Relaxed structures from a DFT study of these cases:
- an As vacancy with added H near the interface of Al2O3 on cation-terminated In0.5Ga0.5As(001)
- an As vacancy near the interface of Al2O3 on cation-terminated In0.5Ga0.5As(001)

They can include metastable forms and reference structures, such as a clean host or a free molecule. Learned potentials proposed many of the starting structures, and made any amorphous part.

A periodic cell (Al58As47Ga28H3In28O98), relaxed in r2SCAN:
262
Lattice="11.849 0 0 0 11.7451 0 0.4268 0.5867 31.418" pbc="T T T"
In 6.541 5.656 0.031
In 0.482 0.137 0.072
Ga 9.115 3.164 0.109
O 7.901 10.626 0.139
Ga 2.682 3.345 0.249
In 11.452 6.662 0.288
In 6.162 0.104 0.465
Ga 2.936 9.212 0.877
Ga 9.003 9.314 0.866
As 4.403 4.782 1.539
As 7.669 1.856 1.684
As 10.292 4.75 1.662
As 1.7 1.712 1.833
As 7.563 7.504 1.754
As 1.559 7.538 1.876
As 10.571 10.824 1.905
As 4.444 10.687 2.02
In 0.085 3.271 3.142
In 5.95 3.325 3.117
Ga 3.127 6.135 3.209
Ga 8.927 6.118 3.248
Ga 9.056 0.42 3.251
In 6.034 9.017 3.282
Ga 3.031 0.417 3.412
In 0.118 9.208 3.382
As 7.663 10.595 4.635
As 10.352 1.895 4.746
As 1.723 4.684 4.663
As 7.585 4.676 4.713
As 10.335 7.618 4.69
As 4.36 7.664 4.732
As 4.467 1.865 4.759
As 1.697 10.69 4.864
In 6.064 0.309 6.138
In 0.126 6.172 6.147
In 6.027 6.205 6.142
Ga 9.001 9.133 6.13
Ga 3.054 3.283 6.229
Ga 8.988 3.283 6.231
Ga 3.055 9.173 6.217
In 0.093 0.486 6.308
As 4.457 4.751 7.631
As 1.71 7.676 7.612
As 7.609 7.697 7.601
As 4.43 10.646 7.648
As 10.349 10.599 7.622
As 7.627 1.768 7.66
As 10.404 4.718 7.689
As 1.641 2.005 7.859
Ga 9 6.226 9.034
Ga 3.124 6.251 9.043
Ga 3 0.333 9.098
Ga 8.996 0.292 9.107
In 6.047 3.287 9.1
In 11.912 9.087 9.08
In 6.03 9.159 9.092
In 11.977 3.58 9.554
H 2.213 5.408 9.998
As 4.449 1.752 10.547
As 7.687 4.714 10.55
As 4.49 7.637 10.536
As 1.674 10.549 10.543
As 10.348 1.74 10.58
As 10.397 7.549 10.575
As 7.667 10.536 10.574
In 11.982 5.677 11.687
Ga 2.987 8.977 11.945
In 6.061 0.245 12.039
Ga 8.984 3.187 12.047
In 6.079 6.155 12.008
Ga 8.996 8.997 12.026
In 11.9 11.962 12.03
Ga 3.274 2.923 12.295
As 1.585 7.401 13.311
As 4.362 10.462 13.341
As 1.596 1.744 13.539
As 7.611 1.772 13.507
As 10.355 4.629 13.535
As 4.447 4.671 13.477
As 10.319 10.45 13.498
As 7.654 7.569 13.572
Ga 3.06 11.932 14.781
Ga 2.998 6.099 14.887
In 11.822 8.832 14.926
In 5.98 9.12 14.878
Ga 8.991 12.001 14.894
In 5.972 3.154 15.032
In 11.889 3.23 15.13
Ga 9.015 6.042 15.051
As 1.56 10.596 16.161
As 4.476 1.432 16.332
As 4.476 7.531 16.337
As 7.451 10.739 16.301
As 10.363 1.548 16.499
As 7.639 4.525 16.528
As 1.768 4.689 16.486
As 10.382 7.405 16.661
Ga 2.894 9.016 17.395
Ga 8.762 9.09 17.481
Ga 3.064 2.884 17.626
In 6.394 6.429 17.78
In 0.427 0.436 17.999
Ga 8.874 2.795 18.002
O 1.53 7.971 18.155
In 6.087 0.371 18.281
In 0.484 6.168 18.302
O 7.376 8.142 18.371
O 1.616 2.087 18.575
O 7.852 1.474 18.923
O 4.338 3.314 18.933
H 9.646 3.688 19.008
O 2.818 10.01 19.066
O 8.758 10.143 19.106
O 3.381 6.01 19.499
O 4.344 0.686 19.595
Al 1.364 8.97 19.579
Al 7.231 9.277 19.743
O 5.735 10.231 19.659
O 0.741 4.602 19.755
Al 4.588 4.822 19.776
O 6.078 5.818 19.78
O 11.514 9.321 19.825
O 11.672 11.748 19.94
Al 1.164 2.931 20.062
Al 10.202 10.626 20.116
Al 4.048 10.77 20.132
O 11.806 6.942 20.463
Al 4.392 2.231 20.573
Al 8.03 1.463 20.745
O 11.481 2.486 20.816
O 6.292 2.195 20.892
O 2.285 8.309 20.939
Al 3.119 6.802 20.985
O 9.593 0.476 21.105
O 2.616 2.916 21.079
Al 0.484 5.495 21.24
O 7.218 8.197 21.183
Al 6.219 6.702 21.349
Al 11.027 8.327 21.33
O 4.77 4.013 21.366
O 9.611 9.525 21.4
O 8.589 3.085 21.494
Al 11.447 0.827 21.62
O 3.209 10.608 21.785
Al 10.317 3.273 21.942
Al 6.73 3.68 21.903
O 7.365 11.918 21.92
O 2.148 5.649 21.981
O 4.573 6.923 21.975
O 4.326 1.185 22.17
O 10.985 4.896 22.227
O 6.952 5.43 22.35
O 1.27 0.913 22.382
Al 3.094 4.068 22.431
O 9.919 7.379 22.466
Al 8.517 8.544 22.489
O 0.359 9.039 22.517
Al 2.177 9.238 22.46
Al 6.006 1.079 22.614
Al 9.002 11.487 22.805
Al 2.893 12.091 22.819
O 10.885 11.43 23.016
O 11.033 2.315 23.253
O 6.543 2.69 23.354
Al 10.308 6.017 23.484
O 1.63 3.738 23.604
O 2.903 8.092 23.628
O 4.184 4.745 23.69
O 8.575 9.956 23.662
Al 1.062 2.05 23.787
Al 3.828 6.552 23.795
O 7.624 7.681 23.826
Al 11.828 10.216 23.81
O 8.86 1.161 23.949
Al 7.301 5.979 24.036
O 1.816 10.327 24.056
O 8.975 5.167 24.234
O 6.195 0.455 24.379
O 2.821 1.279 24.355
O 11.777 6.351 24.441
Al 7.355 1.775 24.602
Al 1.208 5.097 24.728
O 5.299 6.803 24.731
Al 10.334 1.678 24.905
Al 8.194 8.935 25.093
Al 2.424 8.975 25.092
O 12.113 1.442 25.233
Al 5.058 4.658 25.243
O 6.821 4.784 25.247
O 2.655 5.933 25.248
O 11.042 9.553 25.235
O 6.373 9.54 25.388
O 9.49 7.561 25.555
Al 8.557 4.141 25.715
Al 11.423 7.764 25.705
O 10.259 3.358 25.788
Al 3.715 1.462 25.882
Al 5.415 8.153 25.89
Al 6.099 11.222 25.859
O 4.646 3.03 25.966
O 7.852 2.518 26.066
O 1.265 8.312 26.21
O 3.748 8.752 26.215
O 9.768 0.498 26.277
O 1.057 4.3 26.313
O 4.594 11.804 26.541
O 8.608 9.7 26.691
Al 10.305 10.506 26.698
Al 0.761 1.048 26.843
O 4.552 5.365 26.91
Al 2.639 5.106 27.023
O 2.415 1.491 27.123
Al 11.439 3.669 27.098
O 11.158 6.571 27.061
Al 9.392 6.656 27.064
O 6.584 7.475 27.087
O 12.118 11.174 27.066
O 6.968 12.049 27.211
O 8.739 5.045 27.258
Al 8.48 1.279 27.374
Al 2.618 8.099 27.602
Al 4.879 3.665 27.739
O 11.57 2.07 27.874
O 1.935 6.455 27.984
Al 7.639 8.845 28.036
Al 5.613 6.338 28.138
O 3.124 3.811 28.211
O 10.831 9.459 28.215
O 4.178 7.566 28.42
O 6.06 9.72 28.44
Al 5.435 12.101 28.361
O 4.935 2.092 28.471
O 8.81 2.671 28.54
O 6.284 4.62 28.483
Al 12.125 6.215 28.462
O 8.876 7.472 28.473
Al 12.224 10.42 28.627
Al 8.029 4.227 28.73
O 11.767 4.501 28.692
O 1.971 9.526 28.698
Al 3.101 1.955 28.758
O 9.256 12.057 28.828
O 3.727 11.903 29.147
Al 10.583 1.414 29.239
Al 5.203 8.575 29.44
Al 10 8.488 29.468
O 8.44 9.511 29.525
O 11.448 7.198 29.693
O 11.77 11.779 29.729
O 6.2 7.126 29.752
Al 3.034 10.479 29.772
Al 8.092 11.171 29.799
O 6.534 12.034 29.842
O 1.742 2.142 29.923
Al 0.66 3.55 30.028
O 8.343 4.766 30.441
O 10.91 2.689 30.576
O 4.192 9.392 30.6
H 4.157 3.299 30.697
O 1.511 4.676 31.063
O 10.478 8.853 31.181
O 2.152 10.799 31.257

A periodic cell (Al58As47Ga28H3In28O98, charge +1, net moment 1 μB), relaxed in r2SCAN:
262
Lattice="11.849 0 0 0 11.7451 0 0.4268 0.5867 31.418" pbc="T T T"
In 0.47 0.127 0.044
In 6.542 5.633 0.01
Ga 9.107 3.143 0.1
O 7.884 10.605 0.127
Ga 2.66 3.33 0.226
In 11.446 6.617 0.271
In 6.146 0.078 0.448
Ga 8.987 9.29 0.841
Ga 2.923 9.192 0.858
As 4.387 4.764 1.51
As 7.655 1.827 1.665
As 10.265 4.73 1.664
As 7.544 7.483 1.74
As 1.688 1.686 1.817
As 1.554 7.5 1.843
As 10.556 10.801 1.88
As 4.435 10.657 2.011
In 0.055 3.231 3.109
In 5.923 3.291 3.066
Ga 9.034 0.385 3.222
Ga 3.12 6.112 3.177
Ga 8.892 6.097 3.238
In 6.018 8.986 3.27
In 0.092 9.155 3.323
Ga 3.018 0.384 3.386
As 1.702 4.655 4.618
As 7.647 10.563 4.625
As 4.466 1.83 4.73
As 10.319 1.862 4.72
As 7.523 4.646 4.689
As 4.346 7.625 4.73
As 10.308 7.598 4.672
As 1.683 10.616 4.805
In 6.048 0.271 6.125
In 0.092 6.118 6.087
Ga 8.974 9.101 6.122
In 11.904 0.384 6.211
Ga 3.02 3.24 6.15
Ga 8.922 3.244 6.176
In 5.993 6.169 6.154
Ga 3.05 9.147 6.191
As 7.596 1.745 7.649
As 10.323 4.702 7.603
As 1.624 7.665 7.593
As 7.593 7.656 7.611
As 4.427 10.596 7.646
As 10.32 10.572 7.611
As 1.671 1.853 7.714
As 4.391 4.676 7.659
Ga 3.259 6.436 8.871
Ga 8.997 6.202 9.043
Ga 3.021 0.295 9.094
Ga 8.965 0.265 9.096
In 6.047 3.251 9.13
In 6.022 9.123 9.105
In 11.88 9.108 9.112
In 11.86 3.29 9.193
H 0.702 4.5 10.443
As 7.682 4.71 10.546
As 1.669 10.557 10.547
As 10.322 1.702 10.584
As 4.424 1.757 10.562
As 10.396 7.538 10.583
As 4.448 7.609 10.608
As 7.648 10.523 10.583
In 0.279 5.955 11.871
In 6.086 0.287 12.044
Ga 9.018 3.225 12.037
Ga 9.002 9.005 12.036
Ga 2.991 9.055 11.995
In 11.921 0.235 12.056
In 6.104 6.13 12.053
Ga 3.275 2.988 12.304
As 4.411 10.503 13.358
As 1.613 1.778 13.541
As 7.643 1.815 13.501
As 4.465 4.694 13.527
As 10.433 4.663 13.489
As 1.672 7.575 13.49
As 10.328 10.468 13.502
As 7.667 7.587 13.578
Ga 3.093 11.978 14.785
Ga 9.007 0.285 14.894
In 6.003 9.139 14.908
Ga 3.052 6.142 14.964
Ga 9.069 6.073 15.034
In 11.827 8.943 15.035
In 6.015 3.183 15.061
In 11.911 3.254 15.144
As 1.611 10.665 16.203
As 4.506 1.465 16.341
As 7.473 10.773 16.306
As 4.525 7.557 16.391
As 10.387 1.566 16.499
As 7.708 4.552 16.524
As 1.783 4.717 16.502
As 10.4 7.433 16.679
Ga 2.924 9.047 17.418
Ga 8.78 9.123 17.494
Ga 3.083 2.911 17.636
In 6.461 6.44 17.8
In 0.452 0.471 18.03
Ga 8.908 2.805 18.014
O 1.542 8.011 18.153
In 6.104 0.394 18.302
In 0.519 6.197 18.332
O 7.401 8.174 18.383
O 1.633 2.127 18.579
O 7.872 1.495 18.926
O 4.359 3.34 18.932
H 9.68 3.698 19.019
O 2.837 10.034 19.081
O 8.773 10.18 19.109
O 3.385 6.029 19.502
O 4.352 0.711 19.592
Al 1.375 9 19.588
O 5.756 10.265 19.663
O 0.753 4.625 19.767
Al 4.598 4.847 19.781
O 6.092 5.837 19.783
Al 7.251 9.308 19.759
O 11.522 9.342 19.825
O 11.689 11.769 19.957
Al 1.176 2.955 20.073
Al 10.217 10.652 20.127
Al 4.065 10.797 20.146
O 11.818 6.96 20.464
Al 4.405 2.254 20.577
Al 8.043 1.48 20.752
O 11.49 2.507 20.814
O 6.304 2.211 20.89
O 2.293 8.327 20.942
Al 3.127 6.82 20.992
O 9.605 0.496 21.112
O 2.631 2.933 21.081
O 7.226 8.217 21.188
Al 0.491 5.516 21.255
Al 11.034 8.345 21.332
O 4.782 4.031 21.366
Al 6.231 6.72 21.357
O 9.616 9.544 21.401
O 8.597 3.104 21.496
Al 11.453 0.856 21.641
O 3.225 10.622 21.793
Al 10.325 3.292 21.942
Al 6.742 3.695 21.907
O 7.373 11.929 21.916
O 2.157 5.667 21.989
O 4.583 6.934 21.977
O 4.336 1.199 22.166
O 10.991 4.913 22.234
O 1.282 0.927 22.384
Al 3.102 4.082 22.433
O 6.959 5.444 22.353
O 9.928 7.396 22.464
Al 8.526 8.558 22.492
O 0.368 9.056 22.514
Al 2.187 9.252 22.466
Al 6.015 1.089 22.613
Al 9.008 11.498 22.809
Al 2.905 12.106 22.818
O 10.891 11.443 23.028
O 11.043 2.313 23.24
O 6.549 2.7 23.355
Al 10.308 6.036 23.49
O 1.636 3.749 23.601
O 2.913 8.101 23.629
O 4.192 4.751 23.692
O 8.581 9.967 23.666
Al 1.078 2.06 23.791
Al 3.838 6.56 23.8
O 7.633 7.691 23.825
Al 11.836 10.225 23.814
O 8.861 1.175 23.948
Al 7.296 5.993 24.043
O 1.823 10.335 24.061
O 8.977 5.179 24.235
O 6.196 0.463 24.376
O 2.83 1.289 24.355
O 11.785 6.364 24.436
Al 7.355 1.783 24.606
Al 1.214 5.109 24.725
O 5.316 6.808 24.726
Al 10.342 1.676 24.894
Al 8.201 8.941 25.093
Al 2.432 8.982 25.094
O 12.12 1.45 25.231
Al 5.068 4.646 25.24
O 6.828 4.783 25.247
O 2.663 5.941 25.249
O 11.048 9.554 25.234
O 6.38 9.544 25.388
O 9.498 7.562 25.549
Al 8.564 4.141 25.705
Al 11.432 7.77 25.702
O 10.264 3.355 25.773
Al 3.719 1.461 25.882
Al 5.423 8.157 25.888
Al 6.099 11.223 25.851
O 4.655 3.023 25.966
O 7.854 2.521 26.076
O 1.273 8.315 26.21
O 3.757 8.754 26.215
O 9.773 0.495 26.267
O 1.063 4.304 26.307
O 4.594 11.801 26.541
O 8.614 9.697 26.694
Al 10.309 10.503 26.696
Al 0.762 1.049 26.842
O 4.562 5.359 26.905
Al 2.647 5.107 27.018
O 2.417 1.492 27.123
Al 11.442 3.668 27.082
Al 9.401 6.648 27.053
O 11.165 6.569 27.05
O 6.593 7.472 27.083
O 12.118 11.174 27.062
O 6.966 12.048 27.204
O 8.756 5.033 27.254
Al 8.482 1.266 27.36
Al 2.623 8.097 27.597
Al 4.886 3.662 27.736
O 11.573 2.074 27.87
O 1.943 6.452 27.983
Al 7.649 8.832 28.033
Al 5.622 6.33 28.127
O 3.131 3.812 28.21
O 10.838 9.451 28.213
Al 12.132 6.208 28.447
O 4.185 7.561 28.413
O 6.076 9.712 28.447
Al 5.431 12.103 28.35
O 4.937 2.091 28.472
O 8.851 2.655 28.545
O 6.299 4.609 28.475
O 8.883 7.458 28.466
Al 12.223 10.421 28.622
Al 8.045 4.21 28.717
O 11.763 4.498 28.682
O 1.972 9.525 28.692
Al 3.103 1.957 28.754
O 9.245 12.037 28.811
O 3.726 11.904 29.147
Al 10.545 1.433 29.215
Al 5.208 8.567 29.434
Al 10.007 8.472 29.46
O 8.449 9.492 29.528
O 6.202 7.114 29.747
O 11.451 7.184 29.682
O 11.752 11.784 29.716
Al 3.035 10.476 29.761
Al 8.081 11.151 29.781
O 6.53 12.029 29.831
O 1.743 2.145 29.922
Al 0.647 3.543 30.013
O 8.342 4.746 30.435
O 10.902 2.685 30.574
O 4.191 9.385 30.592
H 4.148 3.284 30.69
O 1.486 4.667 31.065
O 10.471 8.816 31.184
O 2.145 10.789 31.247

A periodic cell (Al58As47Ga28H3In28O98, charge +2), relaxed in r2SCAN:
262
Lattice="11.849 0 0 0 11.7451 0 0.4268 0.5867 31.418" pbc="T T T"
In 0.477 0.132 0.03
In 6.555 5.635 0.001
Ga 9.12 3.148 0.092
O 7.891 10.613 0.124
Ga 2.665 3.329 0.211
In 11.463 6.634 0.265
In 6.158 0.092 0.44
Ga 9 9.302 0.831
Ga 2.936 9.204 0.855
As 4.403 4.769 1.51
As 7.668 1.839 1.668
As 10.281 4.743 1.655
As 7.56 7.49 1.732
As 1.7 1.691 1.81
As 1.563 7.521 1.851
As 10.565 10.818 1.877
As 4.447 10.673 2.006
In 0.071 3.245 3.088
In 5.942 3.307 3.066
Ga 9.048 0.402 3.219
Ga 3.14 6.13 3.162
Ga 8.914 6.111 3.224
In 6.036 9.002 3.251
In 0.107 9.186 3.324
Ga 3.036 0.404 3.378
As 1.719 4.67 4.603
As 7.66 10.579 4.62
As 4.479 1.848 4.733
As 10.341 1.886 4.718
As 7.56 4.658 4.69
As 10.321 7.621 4.668
As 4.359 7.65 4.717
As 1.693 10.659 4.815
In 6.067 0.29 6.114
Ga 3.033 3.266 6.135
In 0.12 6.144 6.057
In 6.022 6.196 6.117
Ga 8.989 9.125 6.112
In 11.921 0.433 6.227
Ga 8.955 3.258 6.184
Ga 3.072 9.183 6.171
As 7.617 1.762 7.648
As 4.437 4.682 7.628
As 10.355 4.755 7.616
As 1.646 7.691 7.569
As 7.597 7.685 7.598
As 4.436 10.629 7.641
As 10.339 10.596 7.607
As 1.688 1.918 7.756
Ga 3.36 6.5 8.754
Ga 8.977 6.225 9.031
Ga 3.033 0.315 9.097
Ga 8.993 0.295 9.088
In 6.07 3.263 9.129
In 11.91 9.136 9.092
In 6.034 9.155 9.091
In 11.859 3.355 9.231
As 7.69 4.725 10.549
As 10.351 7.609 10.544
As 1.677 10.576 10.544
As 4.457 1.749 10.556
As 10.349 1.736 10.614
H 0.644 4.691 10.611
As 4.459 7.611 10.585
As 7.661 10.551 10.576
Ga 8.979 3.211 12.047
In 11.859 6.013 11.971
Ga 2.984 9.044 11.962
Ga 8.979 9.039 12.048
In 11.929 0.23 12.072
In 6.081 0.265 12.058
In 6.104 6.135 12.052
Ga 3.334 2.905 12.346
As 1.651 7.516 13.421
As 4.391 10.48 13.354
As 7.627 1.8 13.516
As 4.46 4.683 13.509
As 10.327 10.472 13.509
As 1.613 1.773 13.553
As 10.353 4.605 13.567
As 7.657 7.595 13.579
Ga 3.086 11.958 14.795
Ga 9.002 0.279 14.91
In 5.995 9.141 14.916
Ga 3.034 6.11 14.951
In 11.818 8.91 15.018
In 5.997 3.174 15.074
Ga 9.027 6.083 15.076
In 11.922 3.236 15.185
As 1.597 10.639 16.189
As 4.5 1.444 16.346
As 7.462 10.771 16.313
As 4.503 7.548 16.369
As 10.381 1.553 16.513
As 7.675 4.55 16.539
As 1.783 4.71 16.517
As 10.394 7.425 16.689
Ga 2.916 9.036 17.419
Ga 8.771 9.118 17.497
Ga 3.08 2.889 17.646
In 6.428 6.442 17.809
In 0.446 0.447 18.037
Ga 8.902 2.8 18.03
O 1.53 8.006 18.147
In 6.1 0.388 18.325
In 0.527 6.188 18.358
O 7.383 8.172 18.374
O 1.621 2.108 18.574
O 7.872 1.486 18.928
O 4.356 3.329 18.929
H 9.671 3.716 19.012
O 2.83 10.028 19.072
O 8.764 10.171 19.107
O 3.373 6.018 19.497
O 4.339 0.703 19.587
Al 1.368 8.994 19.588
O 5.751 10.263 19.659
O 0.75 4.608 19.769
Al 4.586 4.835 19.785
O 6.077 5.831 19.783
Al 7.244 9.299 19.762
O 11.513 9.328 19.818
O 11.685 11.755 19.958
Al 1.17 2.936 20.077
Al 10.209 10.641 20.132
Al 4.056 10.79 20.147
O 11.816 6.944 20.459
Al 4.401 2.24 20.586
Al 8.039 1.468 20.76
O 11.479 2.494 20.808
O 6.299 2.196 20.886
O 2.289 8.316 20.934
Al 3.121 6.809 20.991
O 9.599 0.481 21.111
O 2.628 2.921 21.079
O 7.219 8.206 21.184
Al 0.487 5.5 21.26
Al 11.028 8.331 21.33
O 4.777 4.017 21.366
Al 6.225 6.71 21.361
O 9.609 9.525 21.394
O 8.592 3.092 21.492
Al 11.446 0.849 21.652
O 3.217 10.608 21.786
Al 10.318 3.281 21.943
Al 6.734 3.681 21.907
O 7.367 11.915 21.918
O 2.153 5.655 21.986
O 4.576 6.923 21.974
O 4.332 1.177 22.166
O 10.986 4.901 22.235
O 6.954 5.431 22.35
O 1.279 0.918 22.383
Al 3.096 4.071 22.437
O 9.925 7.382 22.461
Al 8.522 8.545 22.492
O 0.364 9.046 22.509
Al 2.182 9.239 22.462
Al 6.009 1.071 22.622
Al 9.002 11.488 22.815
Al 2.897 12.086 22.825
O 10.884 11.429 23.026
O 11.039 2.295 23.233
O 6.543 2.685 23.353
Al 10.306 6.026 23.493
O 1.63 3.741 23.6
O 2.908 8.091 23.626
O 4.189 4.742 23.69
O 8.579 9.954 23.663
Al 1.079 2.05 23.793
Al 3.833 6.55 23.802
O 7.628 7.679 23.822
Al 11.834 10.215 23.811
O 8.856 1.168 23.949
Al 7.298 5.979 24.04
O 1.825 10.33 24.051
O 8.975 5.166 24.231
O 2.828 1.282 24.355
O 11.785 6.356 24.434
O 6.194 12.198 24.381
Al 7.35 1.776 24.61
Al 1.213 5.101 24.727
O 5.311 6.796 24.728
Al 10.339 1.669 24.895
Al 8.199 8.93 25.093
Al 2.433 8.977 25.091
O 12.118 1.445 25.23
Al 5.065 4.647 25.241
O 6.827 4.774 25.246
O 2.663 5.932 25.249
O 11.048 9.546 25.232
O 6.38 9.535 25.388
O 9.496 7.553 25.544
Al 8.563 4.134 25.705
Al 11.433 7.764 25.699
O 10.263 3.349 25.771
Al 3.719 1.457 25.882
Al 5.423 8.147 25.887
Al 6.098 11.213 25.856
O 4.653 3.021 25.967
O 7.853 2.514 26.079
O 1.274 8.311 26.208
O 3.757 8.749 26.212
O 1.062 4.299 26.309
O 9.773 12.234 26.267
O 4.594 11.798 26.544
O 8.615 9.689 26.694
Al 10.309 10.498 26.694
Al 0.761 1.046 26.841
O 4.561 5.355 26.909
Al 2.647 5.102 27.02
O 11.165 6.567 27.05
O 2.417 1.488 27.122
Al 11.44 3.665 27.082
Al 9.4 6.644 27.052
O 6.593 7.467 27.084
O 12.118 11.171 27.059
O 6.967 12.041 27.207
O 8.758 5.027 27.253
Al 8.482 1.259 27.36
Al 2.623 8.094 27.595
Al 4.887 3.66 27.736
O 11.576 2.073 27.872
O 1.944 6.45 27.983
Al 7.651 8.826 28.034
Al 5.622 6.327 28.128
O 3.13 3.808 28.213
O 10.838 9.449 28.212
Al 5.431 12.101 28.349
Al 12.132 6.208 28.445
O 4.186 7.561 28.414
O 4.939 2.09 28.475
O 8.859 2.65 28.549
O 6.302 4.606 28.478
O 8.885 7.453 28.468
O 6.082 9.711 28.451
Al 12.223 10.42 28.62
Al 3.105 1.954 28.75
Al 8.048 4.206 28.714
O 11.762 4.498 28.682
O 1.971 9.522 28.693
O 9.246 12.031 28.81
O 3.727 11.903 29.147
Al 10.54 1.435 29.211
Al 5.21 8.567 29.434
Al 10.01 8.47 29.457
O 8.451 9.485 29.535
O 6.202 7.113 29.749
O 11.453 7.182 29.683
O 11.753 11.786 29.715
Al 3.036 10.473 29.758
Al 8.08 11.146 29.776
O 6.531 12.028 29.832
O 1.753 2.149 29.93
Al 0.651 3.545 30.008
O 8.349 4.746 30.435
O 10.909 2.686 30.577
O 4.194 9.386 30.593
H 4.171 3.302 30.689
O 1.49 4.669 31.066
O 10.487 8.827 31.181
O 2.151 10.793 31.249
